Simulation summary

r2SCAN meta-GGA gives hexagonal hafnium titanium lead carbide (HfTi$_2$PbC$_2$) (P6$_3$/mmc, no. 194) a net magnetic moment of 0.00 μB per atom. r2SCAN meta-GGA predicts that orthorhombic ordered Ta$_{1.5}$Nb$_{3.5}$Pd$_8$ (Pmmm, no. 47) has a net magnetic moment of 0.00 μB per atom. r2SCAN meta-GGA predicts that orthorhombic Ni$_2$VPb intermetallic (Pmmn, no. 59) has a net magnetic moment of 0.00 μB per atom. r2SCAN meta-GGA gives monoclinic palladium boride (Pd$_6$B) (C2, no. 5) (remark: the magnetic order is undecided) a net magnetic moment of 0.05 μB per atom. r2SCAN meta-GGA predicts that cubic lithium platinum arsenide (Li$_4$Pt$_7$As$_6$) (Im$\bar{3}$m, no. 229) has a net magnetic moment of 0.00 μB per atom. r2SCAN+rVV10 gives tetragonal CsAuTlIn$_3$ intermetallic (P4/mmm, no. 123) a net magnetic moment of 0.00 μB per atom. r2SCANh predicts that tetragonal Sr$_{16}$Ti$_6$IrTaO$_{32}$ (P4/mmm, no. 123) has a net magnetic moment of 0.00 μB per atom. r2SCAN+rVV10 gives hexagonal Cs$_3$Pd$_3$In$_4$Ga intermetallic (P$\bar{6}$m2, no. 187) a net magnetic moment of 0.00 μB per atom. r2SCAN meta-GGA gives orthorhombic zirconium zinc oxide (Zr$_3$ZnO) (Cmcm, no. 63) a net magnetic moment of 0.00 μB per atom. r2SCAN meta-GGA predicts that Ni6IrSb (Fm-3m) (remark: the magnetic order is undecided) has a net magnetic moment of 0.51 μB per atom. r2SCAN meta-GGA predicts that KBiTeO6 (P312) has a net magnetic moment of 0.00 μB per atom. r2SCAN+rVV10 predicts that CsRbSnGeI4Br2 (P21) has a net magnetic moment of 0.00 μB per atom.